DFT results

formula, symmetry, case, theory, remark, work function [eV], observed
Sb2S3, -, "Sn_Sb defect (3-fold site) in a sheet, 1/12 substitution", GGA-PBEsol, -, 5.65, -
hexagonal NbB2, -, "(11-20) facet, 6.2 Å thick layer", WC, -, 4.75, NbB2 (P6/mmm): work function = 3.65 eV (thermionic emission)
δ′-NbN, P63/mmc, "(10-10) facet, 5.1 Å thick layer", r2SCAN+rVV10, -, 3.74, NbN (phase not stated): work function = 3.92 eV
Zr2TiN3, I4/mmm, "(110) surface, 4.5 Å film", GGA-PBE, -, 2.48, -
VCoNiSi6, I4mm, "(100) surface, 7.2 Å film", r²SCAN, -, 4.67, -
marcasite FeTe2, -, "(010) facet, 9.4 Å thick layer", GGA-PBE, doubtful, 4.72, -
AgSi4, Fmmm, "(100) facet, 7.4 Å thick layer", GGA-PBEsol, -, 4.41, -
L1₁-ordered PtCu, -, "(10-10) facet, 3.9 Å thick layer", GGA-PBE, -, 5.30, -